Relaxed structures from a DFT study of these cases:
- an O vacancy with 2 N in place of 2 O beside it near the interface of amorphous HfO2 on amorphous SiO2
- an O vacancy near the interface of amorphous HfO2 on amorphous SiO2

They can include metastable forms and reference structures, such as a clean host or a free molecule. Learned potentials proposed many of the starting structures, and made any amorphous part.

A periodic cell (Hf40N2O147Si35, charge +3, net moment 1 μB), relaxed in r2SCAN:
224
Lattice="11 0 0 0 11 0 0 0 24.3671" pbc="T T T"
Hf 7.965 7.412 0.043
Si 7.969 2.392 0.197
O 7.036 3.732 0.221
Hf 3.186 10.83 0.162
O 0.593 8.714 0.313
O 1.141 3.335 0.532
Hf 4.274 7.694 0.792
O 7.005 1.27 0.952
O 9.326 2.821 1.021
Hf 10.607 4.75 1.052
O 1.509 0.31 1.245
O 6.19 8.126 1.197
Hf 10.736 10.331 1.164
O 8.729 5.875 1.335
O 8.973 8.745 1.336
Hf 7.232 10.12 1.453
O 3.916 0.924 1.811
O 3.265 9.268 1.885
O 9.065 0.186 1.966
Hf 2.19 2.173 2.017
O 0.669 5.976 2.233
O 4.22 3.418 2.443
O 3.483 6.751 2.428
Hf 5.666 1.994 2.601
O 7.402 3.043 2.939
O 0.23 9.15 2.854
O 5.774 10.82 2.873
O 0.258 1.697 2.973
Hf 9.289 1.96 3.033
Hf 7.899 5.012 3.009
O 9.836 4.236 3.153
Hf 1.713 7.732 3.158
O 7.579 9.269 3.305
O 1.72 3.657 3.39
Hf 9.36 8.369 3.35
O 5.979 5.538 3.526
Hf 3.692 10.514 3.453
Hf 3.98 5.106 3.586
O 2.601 1.115 3.919
O 8.326 6.723 4.144
O 8.217 0.696 4.335
Hf 0.425 5.097 4.255
O 10.955 7.197 4.372
O 2.736 8.841 4.519
O 5.468 1.705 4.576
O 2.23 6.079 4.59
Hf 6.662 10.268 4.796
Hf 1.157 2.12 4.933
O 10.017 2.454 5.157
O 4.654 10.283 5.208
O 3.925 3.95 5.316
O 9.362 9.162 5.273
O 7.622 4.501 5.362
O 6.188 8.314 5.397
Hf 6.605 6.342 5.465
O 4.538 6.386 5.503
O 0.306 0.295 5.564
O 1.3 3.976 5.828
Hf 9.233 0.466 6.04
O 10.216 5.386 5.961
Hf 4.201 8.442 6.085
Hf 4.504 2.226 6.217
Hf 9.931 7.416 6.157
Hf 9.065 3.759 6.434
Hf 2.816 5.232 6.544
O 2.471 1.682 6.601
O 7.348 10.757 6.658
O 8.126 6.834 6.945
O 0.509 8.173 7.15
Hf 0.903 10.222 7.076
O 8.444 1.962 7.155
O 5.943 2.966 7.461
O 3.39 7.038 7.535
O 2.788 9.627 7.463
O 4.887 0.653 7.557
O 9.943 10.426 7.716
O 5.18 8.883 7.866
O 3.455 3.785 7.976
O 1.311 5.713 8.038
O 5.897 5.832 8.066
Hf 6.815 1.107 8.156
O 0.198 3.123 8.202
O 8.952 4.34 8.429
Hf 1.977 2.304 8.475
O 1.051 0.497 8.614
Hf 1.848 7.626 8.709
Hf 7.841 6.046 8.795
Hf 4.07 10.414 8.956
Hf 5.23 4.033 9.186
Hf 5.032 7.442 9.229
Hf 10.969 4.748 9.279
O 9.763 6.595 9.422
O 8.516 1.087 9.582
O 3.38 1.31 9.636
O 6.168 10.566 9.576
O 7.099 7.71 9.711
O 0.599 9.107 9.683
Hf 10.287 10.961 9.683
O 3.384 8.548 9.757
O 6.185 2.307 9.892
O 4.03 5.856 9.975
O 7.009 4.703 10.139
Hf 8.16 2.973 10.384
O 1.472 3.799 10.493
O 1.258 6.549 10.502
Hf 10.541 7.807 10.744
Hf 7.181 9.42 10.736
O 9.2 9.413 10.678
O 9.894 3.931 10.927
O 10.931 1.232 10.991
O 4.112 3.648 10.965
Hf 2.793 5.19 11.335
O 5.402 8.417 11.385
O 4.049 10.613 11.415
Hf 4.075 1.714 11.525
Hf 0.27 2.853 12.056
O 8.103 2.283 12.214
Si 4.308 9.274 12.291
O 2.367 2.046 12.529
O 10.327 7.136 12.556
O 7.297 10.684 12.58
O 5.571 1.661 12.818
O 2.942 8.627 12.919
Si 7.113 1.357 13.043
O 3.451 5.698 13.138
N 7.638 8.09 13.249
O 0.649 4.415 13.409
O 5.227 9.566 13.649
O 0.207 1.798 13.779
Si 6.818 9.588 13.752
O 1.947 10.803 13.843
Si 1.736 1.386 13.942
O 7.645 5.146 14.001
Si 7.142 6.652 14.076
Si 10.47 7.461 14.103
Si 2.078 9.251 14.187
N 8.605 7.678 14.274
O 0.568 8.621 14.296
O 5.591 6.72 14.382
Si 4.275 5.685 14.515
O 7.563 1.341 14.581
O 4.862 4.205 14.813
Si 0.027 4.608 14.886
O 2.608 2.034 15.117
O 9.579 3.834 15.091
O 10.734 6.225 15.058
O 7.491 9.862 15.157
Si 8.162 4.481 15.44
O 2.874 9.094 15.566
Si 7.932 0.32 15.773
O 3.526 6.196 15.863
O 7.043 3.515 16.065
O 9.476 0.31 16.161
Si 5.429 3.617 16.232
O 0.853 4.183 16.204
O 8.292 5.77 16.435
O 4.817 2.152 16.509
Si 3.231 1.825 16.6
Si 3.397 9.824 16.918
O 4.998 9.976 16.917
O 0.436 1.654 17.044
O 2.87 0.334 17.055
O 7.09 0.511 17.109
Si 0.992 3.137 17.437
O 4.981 4.654 17.401
Si 4.214 6.091 17.354
Si 10.156 0.816 17.546
O 5.359 7.229 17.481
O 2.58 2.903 17.623
Si 6.194 10.425 17.892
Si 8.648 5.817 18.037
O 2.881 8.983 18.16
O 7.023 9.066 18.227
O 10.001 6.628 18.327
O 9.257 1.853 18.402
O 10.372 10.552 18.527
O 8.703 4.315 18.567
O 3.177 6.388 18.557
Si 6.378 7.651 18.669
O 0.219 3.59 18.788
O 7.488 6.532 18.841
Si 9.682 3.206 19.183
Si 2.604 7.792 19.195
O 5.79 0.126 19.286
O 1.053 7.646 19.416
Si 10.544 7.261 19.72
Si 9.773 10.218 20.011
O 5.705 7.708 20.119
O 9.771 8.615 20.162
O 8.257 10.727 20.236
Si 6.821 0.406 20.51
O 3.269 8.243 20.612
O 7.01 1.99 20.735
O 9.439 3.025 20.77
O 10.403 6.182 20.935
O 10.722 10.986 21.081
Si 4.592 7.58 21.266
Si 8.072 2.831 21.618
O 4.138 6.082 21.65
O 6.119 10.773 21.818
O 7.462 4.271 22.02
O 0.935 7.596 22.392
Si 0.287 0.416 22.521
O 0.851 1.951 22.523
Si 10.591 6.624 22.497
O 5.252 8.363 22.55
O 2.455 4.156 22.708
O 1.596 10.376 22.831
Si 3.767 5.116 22.909
O 8.324 2.033 23.023
O 5.013 4.092 23.04
O 9.292 7.422 22.995
Si 6.016 9.735 23.016
Si 6.519 4.599 23.3
Si 1.844 2.852 23.446
Si 1.475 8.752 23.356
O 10.787 5.427 23.589
O 10.303 0.117 23.739
O 6.618 6.144 23.679
O 7.436 9.427 23.744
O 3.037 8.742 23.809
O 2.966 1.835 24.047
O 3.679 6.058 24.212
O 5.16 10.352 24.265

A periodic cell (Hf40N2O147Si35, charge +1, net moment 1 μB), relaxed in r2SCAN:
224
Lattice="11 0 0 0 11 0 0 0 24.3671" pbc="T T T"
O 7.031 3.73 0.105
Hf 7.986 7.402 0.085
Si 7.968 2.398 0.177
Hf 3.243 10.797 0.23
O 0.727 8.717 0.463
O 1.147 3.317 0.568
O 7.003 1.287 0.94
Hf 4.283 7.636 0.886
O 9.294 2.83 1.057
Hf 10.567 4.694 1.109
O 6.196 8.062 1.196
Hf 10.755 10.342 1.246
O 1.535 0.303 1.276
O 8.681 5.878 1.441
O 9.001 8.752 1.359
Hf 7.233 10.134 1.462
O 3.927 0.919 1.873
O 3.351 9.302 1.889
O 9.032 0.179 1.971
Hf 2.181 2.151 2.071
O 0.619 5.938 2.27
O 4.167 3.41 2.502
O 3.422 6.74 2.483
Hf 5.635 1.992 2.686
O 0.183 9.16 2.936
O 5.796 10.832 2.918
O 0.194 1.619 2.983
O 7.362 3.051 2.97
Hf 9.237 1.938 3.078
Hf 7.87 5.016 3.147
O 9.795 4.192 3.205
Hf 1.636 7.699 3.214
O 7.52 9.19 3.278
O 1.631 3.604 3.426
Hf 9.314 8.332 3.371
Hf 3.687 10.505 3.505
O 5.937 5.516 3.624
Hf 3.937 5.092 3.663
O 2.535 1.071 3.946
O 8.162 0.651 4.347
Hf 0.364 5.062 4.307
O 8.308 6.708 4.272
O 10.899 7.175 4.397
O 2.712 8.826 4.501
O 5.342 1.74 4.63
O 2.161 6.054 4.614
Hf 6.661 10.159 4.832
Hf 1.098 2.064 4.985
O 9.964 2.397 5.191
O 4.667 10.232 5.221
O 9.243 9.15 5.278
O 3.849 3.94 5.357
O 6.143 8.236 5.45
O 7.614 4.472 5.45
O 0.253 0.238 5.638
Hf 6.512 6.273 5.617
O 4.455 6.356 5.566
O 1.222 3.947 5.844
O 10.152 5.372 6.007
Hf 9.168 0.43 6.074
Hf 4.12 8.429 6.144
Hf 9.812 7.384 6.176
Hf 4.417 2.225 6.327
O 2.388 1.691 6.642
Hf 9.066 3.694 6.552
Hf 2.715 5.213 6.593
O 7.278 10.715 6.692
O 8.047 6.827 7.033
O 8.342 1.913 7.168
O 0.391 8.131 7.182
Hf 0.83 10.179 7.178
O 2.754 9.732 7.373
O 3.162 7.059 7.487
O 4.851 0.595 7.554
O 5.859 2.926 7.594
O 9.816 10.397 7.748
O 5.074 8.8 7.92
O 3.359 3.757 7.969
O 0.002 3.117 8.107
O 1.177 5.619 8.066
O 5.762 5.801 8.073
Hf 6.73 1.027 8.231
Hf 1.821 2.318 8.537
O 8.797 4.302 8.503
O 0.897 0.514 8.673
Hf 1.67 7.508 8.788
Hf 7.698 6.019 8.865
Hf 4.015 10.386 8.992
Hf 5.058 4.03 9.253
Hf 10.822 4.699 9.32
Hf 4.838 7.397 9.335
O 3.315 1.327 9.539
O 8.418 1.175 9.639
O 9.596 6.501 9.578
O 3.162 8.547 9.677
O 0.456 9.048 9.673
O 6.083 10.519 9.652
Hf 10.108 10.936 9.706
O 6.921 7.615 9.79
O 3.752 5.82 9.937
O 5.961 2.257 10.051
O 6.83 4.679 10.188
O 1.367 3.662 10.357
Hf 7.984 2.988 10.507
O 1.075 6.449 10.561
O 9.047 9.386 10.592
Hf 10.406 7.811 10.833
Hf 7.066 9.244 10.919
O 3.967 3.675 11.034
O 9.806 3.822 10.972
O 10.831 1.075 11.105
O 5.059 8.352 11.264
O 3.871 10.608 11.312
Hf 4.145 1.696 11.426
Hf 2.636 5.147 11.524
Hf 0.25 2.74 11.996
Si 4.096 9.274 12.23
O 7.9 2.382 12.34
O 2.356 1.947 12.376
O 7.156 10.805 12.594
O 10.371 7.546 12.707
N 7.371 8.281 12.835
O 5.405 1.689 12.944
O 2.729 8.667 12.893
O 3.733 5.929 12.979
O 1.092 4.465 13.091
Si 6.957 1.382 13.154
O 5.044 9.651 13.516
Si 6.658 9.575 13.657
O 0.336 1.952 13.827
O 7.868 5.464 13.841
Si 1.847 1.427 13.871
O 1.894 10.845 13.913
Si 7.492 7.043 14.001
Si 10.473 7.559 14.322
Si 2.031 9.293 14.26
O 9.777 3.938 14.403
Si 4.586 5.916 14.361
O 5.908 6.893 14.488
O 5.044 4.369 14.604
Si 0.285 4.611 14.552
O 0.569 8.725 14.639
O 7.459 1.348 14.682
O 0.181 6.199 14.803
O 2.827 2.11 14.937
N 8.848 7.671 14.919
Si 8.45 4.588 15.094
O 7.2 9.868 15.131
O 3.048 9.177 15.497
O 3.679 6.327 15.66
Si 7.807 0.226 15.791
O 7.249 3.737 15.796
O 0.88 4.024 15.933
Si 5.631 3.788 16.004
O 9.379 0.228 16.142
O 5 2.327 16.348
O 9.052 5.447 16.333
Si 3.427 1.936 16.431
O 3.045 0.456 16.915
O 0.458 1.567 16.928
Si 3.393 9.888 16.9
O 7.081 0.407 17.204
Si 1.04 3.067 17.227
O 5.116 4.781 17.199
Si 4.249 6.167 17.176
O 4.965 9.907 17.185
O 2.641 2.941 17.438
Si 10.134 0.804 17.46
O 5.277 7.343 17.577
Si 8.955 5.771 17.909
O 2.572 9.073 18.012
Si 6.189 10.392 18.076
O 7.639 6.588 18.191
O 9.277 1.924 18.274
O 3.057 6.404 18.259
O 10.232 6.624 18.398
O 6.979 9.057 18.537
O 10.391 10.618 18.534
O 0.29 3.573 18.584
Si 6.466 7.531 18.645
O 8.808 4.423 18.77
Si 2.665 7.811 19.013
Si 9.787 3.208 19.122
O 5.846 0.205 19.428
O 1.249 7.61 19.702
Si 10.696 7.266 19.804
Si 9.863 10.24 20.026
O 6.023 7.121 20.156
O 3.717 8.28 20.167
O 9.895 8.633 20.159
O 8.361 10.765 20.309
Si 6.941 0.488 20.583
O 7.173 2.073 20.724
O 9.652 2.931 20.725
O 10.447 6.204 21.02
Si 4.777 7.513 21.116
O 10.846 10.958 21.109
Si 8.285 2.849 21.602
O 3.973 6.238 21.702
O 7.709 4.309 21.982
O 6.288 10.952 21.954
O 5.368 8.481 22.298
O 0.996 7.544 22.534
Si 0.372 0.37 22.569
O 0.934 1.908 22.584
Si 10.621 6.617 22.583
O 2.534 4.142 22.779
O 5.14 4.181 22.757
Si 3.837 5.139 22.895
O 1.679 10.325 22.907
O 8.458 2.052 23.026
Si 6.078 9.765 22.992
O 9.368 7.475 23.084
Si 6.637 4.628 23.161
Si 1.904 2.837 23.509
O 6.724 6.171 23.548
Si 1.554 8.709 23.467
O 10.746 5.39 23.653
O 10.372 0.046 23.769
O 3.136 8.661 23.838
O 7.456 9.399 23.779
O 3.023 1.831 24.125
O 3.865 5.955 24.286
O 5.2 10.329 24.257

A periodic cell (Hf40N2O147Si35, charge +1, net moment 1 μB), relaxed in r2SCAN:
224
Lattice="11 0 0 0 11 0 0 0 24.3671" pbc="T T T"
O 7.125 3.825 0.1
Hf 8.011 7.53 0.083
Si 7.98 2.443 0.192
Hf 3.395 10.753 0.226
O 1.3 3.21 0.496
O 6.956 1.387 0.94
Hf 4.367 7.564 0.915
O 1.042 8.678 0.891
O 9.329 2.836 1.057
O 6.225 8.188 1.077
Hf 10.822 4.433 1.199
O 1.702 0.309 1.314
O 9.056 8.953 1.254
Hf 7.231 10.226 1.374
Hf 10.796 10.56 1.508
O 8.53 6.426 1.847
O 3.667 9.367 1.835
O 4.056 0.947 1.861
O 8.93 0.29 1.951
Hf 2.348 2.149 2.033
O 0.668 5.926 2.224
O 4.112 3.429 2.533
O 3.394 6.781 2.49
Hf 5.652 2.026 2.742
O 0.067 1.351 2.909
O 7.345 3.126 2.982
O 10.994 9.224 3.046
O 5.873 10.882 2.952
Hf 9.144 1.965 3.106
O 9.753 4.242 3.131
Hf 1.48 7.752 3.057
O 7.46 9.12 3.143
O 1.359 3.511 3.231
Hf 9.179 8.168 3.163
Hf 7.829 5.113 3.273
Hf 3.743 10.513 3.478
O 5.903 5.564 3.64
Hf 3.946 5.174 3.678
O 2.546 1.104 3.891
O 8.095 0.655 4.344
Hf 0.331 5.069 4.282
O 10.815 7.152 4.281
O 2.665 8.853 4.351
O 8.223 6.722 4.497
O 2.119 6.03 4.602
O 5.293 1.766 4.662
Hf 6.722 10.024 4.789
Hf 1.032 1.997 4.883
O 9.908 2.381 5.118
O 9.016 9.139 5.218
O 4.702 10.16 5.178
O 3.774 3.9 5.308
O 6.089 8.145 5.433
O 7.54 4.452 5.49
O 0.17 0.215 5.573
O 4.402 6.3 5.566
O 1.179 3.861 5.729
Hf 6.478 6.227 5.835
O 10.075 5.358 5.896
Hf 9.103 0.414 6.058
Hf 9.659 7.404 6.071
Hf 4.057 8.384 6.052
Hf 4.359 2.226 6.34
Hf 9.058 3.684 6.533
Hf 2.649 5.158 6.537
O 2.312 1.594 6.591
O 7.233 10.696 6.675
O 0.299 8.174 7.068
Hf 0.781 10.203 7.115
O 8.329 1.9 7.194
O 8.036 6.891 7.193
O 2.662 9.596 7.342
O 4.781 0.559 7.513
O 3.178 6.952 7.504
O 5.796 2.858 7.668
O 9.786 10.368 7.732
O 1.021 5.636 7.822
O 5.003 8.738 7.81
O 3.304 3.697 7.939
O 10.979 3.074 8.019
O 5.782 5.745 8.033
Hf 6.696 0.951 8.197
O 8.874 4.508 8.351
Hf 1.788 2.248 8.478
Hf 1.582 7.518 8.594
O 0.854 0.447 8.701
Hf 4.009 10.33 8.932
Hf 7.685 6.043 9.038
Hf 10.762 4.679 9.223
Hf 4.744 7.296 9.205
Hf 4.993 3.948 9.332
O 6.061 10.384 9.486
O 3.238 1.275 9.571
O 8.346 1.025 9.694
O 3.147 8.485 9.656
O 0.42 8.928 9.7
Hf 10.101 10.808 9.723
O 3.791 5.692 9.947
O 6.664 7.584 9.875
O 9.481 6.4 9.986
O 5.84 2.146 10.178
O 6.851 4.505 10.156
O 1.002 6.258 10.18
O 1.3 3.548 10.264
O 9.132 9.245 10.649
Hf 7.824 2.732 10.741
O 9.716 3.552 10.828
Hf 7.199 9.367 10.9
Hf 10.606 7.671 11.033
O 3.832 3.604 11.116
O 4.058 10.539 11.172
O 10.751 0.83 11.262
Hf 4.089 1.656 11.499
Hf 2.403 5.173 11.471
O 4.677 7.971 11.666
Hf 0.235 2.624 11.809
O 7.168 10.835 12.147
Si 3.937 9.377 12.26
O 1.134 7.091 12.374
O 2.247 1.697 12.508
O 7.696 2.312 12.607
N 7.244 8.045 12.624
O 0.891 4.375 12.805
O 2.482 9.338 12.906
O 5.29 1.407 13.061
O 3.261 5.687 13.138
N 9.887 7.713 13.138
Si 5.656 7.932 13.073
Si 6.858 1.019 13.192
O 5.008 9.385 13.509
Si 0.411 7.204 13.824
O 0.309 2.406 13.946
Si 8.343 7.827 13.888
Si 1.684 1.505 14.052
O 5.382 6.762 14.101
O 1.163 0.015 14.341
O 9.511 4.166 14.313
Si 0.174 4.234 14.41
Si 4.179 5.727 14.428
Si 1.923 9.606 14.414
O 7.421 0.584 14.65
O 8.079 6.407 14.635
O 4.805 4.269 14.696
O 0.339 5.886 14.679
O 0.892 8.426 14.752
O 8.428 9.104 14.889
O 2.834 1.942 15.07
Si 8.477 4.963 15.284
O 3.089 9.636 15.497
Si 8.249 10.563 15.595
O 7.178 4.051 15.692
O 3.529 6.273 15.818
O 0.73 3.864 15.917
Si 5.608 3.825 16.038
O 9.665 0.191 16.073
O 5.086 2.325 16.401
Si 3.504 1.963 16.562
O 9.284 5.287 16.631
Si 3.491 9.996 17.016
O 7.533 10.364 17.006
O 0.615 1.485 17.075
O 5.066 9.814 17.165
O 3.249 0.56 17.297
Si 1.054 3.049 17.261
O 5.067 4.734 17.278
Si 4.21 6.115 17.291
O 2.674 3.067 17.421
Si 10.242 0.733 17.488
O 5.338 7.222 17.629
O 2.651 9.035 17.993
Si 6.353 10.136 18.045
O 9.326 1.865 18.243
Si 9.051 5.699 18.156
O 7.743 6.588 18.311
O 3.064 6.394 18.405
O 0.297 3.546 18.62
O 10.338 6.534 18.631
O 10.478 10.564 18.596
Si 6.437 7.326 18.813
O 6.214 0.393 19.046
O 8.818 4.355 19.013
O 6.734 8.895 19.006
Si 2.718 7.845 19.088
Si 9.822 3.11 19.176
O 1.322 7.729 19.845
Si 10.8 7.254 19.988
Si 9.961 10.191 20.098
O 5.93 6.748 20.242
O 3.833 8.299 20.18
O 9.916 8.586 20.264
O 8.494 10.8 20.335
Si 7.05 0.509 20.425
O 7.217 2.076 20.741
O 9.74 2.753 20.771
O 10.636 6.178 21.2
Si 4.781 7.435 21.17
O 10.95 10.822 21.225
Si 8.354 2.799 21.629
O 6.23 10.822 21.631
O 3.854 6.279 21.807
O 7.856 4.296 21.982
O 5.462 8.41 22.283
O 1.067 1.771 22.585
Si 0.453 0.25 22.687
O 2.644 4.062 22.746
O 5.269 4.249 22.66
Si 10.7 6.532 22.779
Si 6.143 9.78 22.836
Si 3.91 5.101 22.92
O 1.084 7.414 22.9
O 8.458 2.009 23.062
Si 6.759 4.68 23.119
O 1.722 10.186 23.092
O 9.482 7.465 23.182
Si 2.063 2.724 23.439
O 6.854 6.215 23.522
O 7.522 9.477 23.649
O 10.691 5.262 23.807
Si 1.655 8.616 23.764
O 10.475 0.018 23.921
O 3.277 8.579 23.888
O 3.203 1.776 24.069
O 5.308 10.472 24.062
O 3.977 5.824 24.36

A periodic cell (Hf40N2O147Si35, charge +4, net moment 2 μB), relaxed in r2SCAN:
224
Lattice="11 0 0 0 11 0 0 0 24.3671" pbc="T T T"
Hf 7.954 7.41 0.032
Si 7.956 2.385 0.19
O 7.018 3.722 0.231
Hf 3.177 10.81 0.158
O 0.592 8.698 0.322
O 1.136 3.329 0.576
Hf 4.272 7.678 0.787
O 7.002 1.26 0.953
O 9.312 2.818 1.024
Hf 10.573 4.735 1.024
O 6.182 8.124 1.207
Hf 10.728 10.311 1.164
O 1.507 0.294 1.258
O 8.719 5.861 1.333
O 8.97 8.733 1.335
Hf 7.224 10.109 1.448
O 3.91 0.903 1.824
O 3.255 9.248 1.899
O 9.058 0.172 1.975
Hf 2.189 2.136 2.024
O 0.649 5.937 2.247
O 3.474 6.737 2.437
O 4.165 3.405 2.455
Hf 5.647 1.991 2.599
O 0.227 9.136 2.863
O 5.782 10.822 2.886
O 0.246 1.678 2.973
Hf 9.265 1.938 3.032
O 7.388 3.024 2.95
Hf 7.885 4.995 2.997
O 9.815 4.208 3.161
Hf 1.731 7.742 3.177
Hf 9.352 8.353 3.348
O 7.573 9.249 3.301
O 1.7 3.615 3.532
O 5.972 5.518 3.545
Hf 3.711 10.491 3.455
Hf 3.982 5.105 3.593
O 2.567 1.055 3.913
O 8.327 6.696 4.135
Hf 0.377 5.115 4.216
O 8.213 0.681 4.349
O 10.956 7.198 4.381
O 2.762 8.824 4.535
O 5.414 1.73 4.569
O 2.224 6.057 4.608
Hf 6.678 10.246 4.799
Hf 1.114 1.999 4.934
O 10.027 2.417 5.176
O 4.673 10.284 5.221
O 3.902 3.964 5.335
O 9.332 9.132 5.286
O 7.635 4.488 5.38
O 6.205 8.302 5.42
Hf 6.627 6.324 5.48
O 4.543 6.394 5.525
O 0.293 0.209 5.561
O 1.324 3.962 5.785
O 10.26 5.353 5.97
Hf 9.22 0.428 6.061
Hf 4.238 8.466 6.117
Hf 4.49 2.23 6.239
Hf 9.956 7.416 6.171
Hf 9.074 3.733 6.453
O 2.451 1.681 6.61
Hf 2.904 5.31 6.569
O 7.341 10.746 6.67
O 8.152 6.814 6.938
Hf 0.909 10.23 7.135
O 8.45 1.944 7.164
O 0.53 8.186 7.152
O 5.948 2.967 7.463
O 2.794 9.637 7.51
O 4.888 0.657 7.575
O 3.442 7.062 7.57
O 9.935 10.404 7.738
O 5.202 8.895 7.901
O 0.247 3.223 8.01
O 3.467 3.793 7.965
O 1.348 5.739 7.983
O 5.91 5.837 8.062
Hf 6.815 1.109 8.171
O 8.959 4.335 8.433
Hf 1.978 2.332 8.505
O 0.996 0.565 8.629
Hf 1.869 7.644 8.718
Hf 7.848 6.048 8.796
Hf 4.098 10.418 8.999
Hf 5.245 4.032 9.191
Hf 10.981 4.772 9.235
Hf 5.048 7.445 9.262
O 9.788 6.605 9.375
O 8.527 1.111 9.59
O 3.38 1.311 9.639
O 6.197 10.572 9.601
O 7.12 7.702 9.728
O 0.617 9.117 9.677
Hf 10.265 10.973 9.708
O 3.394 8.546 9.783
O 6.195 2.312 9.895
O 4.036 5.851 9.979
O 7.014 4.712 10.143
Hf 8.164 2.986 10.406
O 1.481 3.763 10.398
O 1.25 6.518 10.463
Hf 10.547 7.809 10.726
O 9.208 9.409 10.684
Hf 7.193 9.41 10.768
O 9.925 3.933 10.882
O 10.919 1.225 11.019
O 4.112 3.64 10.955
Hf 2.794 5.17 11.328
O 5.402 8.41 11.382
O 4.061 10.612 11.4
Hf 4.077 1.713 11.539
Hf 0.281 2.857 12.052
O 8.11 2.303 12.232
Si 4.308 9.273 12.289
O 2.362 2.07 12.518
O 10.335 7.144 12.533
O 7.305 10.699 12.587
O 5.578 1.672 12.818
O 2.94 8.636 12.913
Si 7.12 1.368 13.058
O 3.459 5.703 13.11
N 7.636 8.11 13.226
O 0.668 4.436 13.372
O 5.229 9.58 13.639
O 0.211 1.824 13.779
Si 6.819 9.602 13.76
O 1.946 10.82 13.807
Si 1.738 1.4 13.942
O 7.645 5.169 13.972
Si 7.139 6.671 14.057
Si 10.474 7.477 14.082
N 8.609 7.695 14.249
Si 2.074 9.271 14.177
O 0.562 8.644 14.273
O 5.588 6.739 14.359
Si 4.277 5.698 14.498
O 7.563 1.341 14.594
O 4.865 4.218 14.791
Si 0.036 4.622 14.856
O 9.584 3.853 15.036
O 10.748 6.238 15.029
O 2.622 2.038 15.106
O 7.489 9.862 15.167
Si 8.17 4.497 15.409
O 2.868 9.126 15.556
Si 7.933 0.319 15.788
O 3.523 6.211 15.841
O 7.049 3.535 16.035
O 9.479 0.308 16.167
Si 5.436 3.635 16.214
O 0.851 4.184 16.173
O 8.309 5.783 16.406
O 4.825 2.17 16.497
Si 3.241 1.842 16.597
Si 3.391 9.842 16.918
O 4.993 9.986 16.92
O 0.439 1.662 17.035
O 2.874 0.355 17.06
O 7.09 0.513 17.121
Si 4.207 6.105 17.336
Si 0.992 3.149 17.419
O 4.984 4.673 17.378
Si 10.164 0.822 17.549
O 5.346 7.248 17.475
O 2.581 2.927 17.605
Si 6.187 10.43 17.901
Si 8.65 5.825 18.012
O 2.864 8.994 18.149
O 7.012 9.072 18.242
O 9.998 6.643 18.313
O 9.263 1.858 18.403
O 8.705 4.322 18.539
O 3.163 6.396 18.536
O 10.38 10.561 18.535
Si 6.371 7.649 18.665
O 0.218 3.607 18.77
O 7.481 6.53 18.811
Si 9.682 3.22 19.169
Si 2.596 7.798 19.181
O 5.784 0.133 19.295
O 1.048 7.653 19.421
Si 10.537 7.269 19.709
Si 9.771 10.224 20.013
O 5.709 7.677 20.123
O 9.765 8.62 20.165
O 8.257 10.739 20.242
Si 6.819 0.415 20.512
O 3.271 8.245 20.597
O 7.006 2 20.739
O 9.435 3.048 20.759
O 10.394 6.183 20.922
O 10.72 10.985 21.093
Si 4.585 7.573 21.258
Si 8.073 2.843 21.611
O 4.114 6.084 21.664
O 6.121 10.783 21.827
O 7.463 4.278 22.034
O 0.931 7.582 22.396
Si 0.279 0.411 22.532
Si 10.586 6.611 22.481
O 5.242 8.361 22.547
O 0.842 1.946 22.559
O 2.441 4.149 22.734
Si 3.757 5.109 22.915
O 1.592 10.369 22.85
O 8.328 2.041 23.019
O 5.004 4.085 23.038
O 9.29 7.404 23
Si 6.007 9.732 23.01
Si 6.507 4.593 23.304
Si 1.468 8.738 23.359
Si 1.834 2.849 23.475
O 10.778 5.406 23.573
O 6.597 6.137 23.7
O 7.424 9.418 23.746
O 10.296 0.105 23.75
O 3.031 8.73 23.817
O 2.953 1.834 24.093
O 3.674 6.04 24.229
O 5.151 10.345 24.269
